Calculated properties

## Au-Sn compound AuSn (Pnma, orthorhombic)
PBEsol results
remark: doubtful
density: 12.28 g/cm³
observed: AuSn (P63/mmc): density 11.833 g/cm³ (287.8 K, specific gravity of alloy at this composition)

## tungsten oxide WO3 (P4/nmm, tetragonal)
PBE results
density: 6.718 g/cm³
mean distance to the nearest neighbour: 1.830 Å
lattice constant a: 5.343 Å
lattice constant c: 4.015 Å
shortest distance from W to another atom: 1.752 Å
observed: a = 5.25, c = 3.915 Å (tetragonal, above 700 °C); WO3 (P21/c): density 7.16 g/cm³ (crystalline, approximate)

## tin sulfide SnS2 (Fd-3m, cubic)
PBE+D3(BJ) results
density: 4.377 g/cm³
mean distance to the nearest neighbour: 2.581 Å
lattice constant a: 10.35 Å
shortest distance from Sn to another atom: 2.581 Å
observed: SnS2 (P-3m1): density 4.5 g/cm³ (288 to 298 K)

## PNbC2 (P63mc, hexagonal), under 1 GPa pressure
PBE+D3(BJ) results
density: 5.386 g/cm³
mean distance to the nearest neighbour: 1.864 Å
mean distance from the P site to its 3 nearest neighbours: 1.822 Å